First-principles data

formula	symmetry	system	functional	conduction band minimum below the vacuum level [eV]
rhombohedral Sc6MoO12 (0001) surface	R-3	3 O termination above 3 O and 3 Sc, from the bulk band edges	HSE	3.91
ScInO3	Pnma	(121) surface, ending in O over 3 O, from the bulk band edges	HSE	2.92
orthorhombic BaCdS2 (001) surface	Pnma	S termination above Cd, from the bulk band edges	HSE	3.79
monoclinic Sr6Bi2AsP (001) surface	P2_1/c	half a layer of Sr2Bi2 termination above 2 Sr, from the bulk band edges	r2SCAN+rVV10	2.79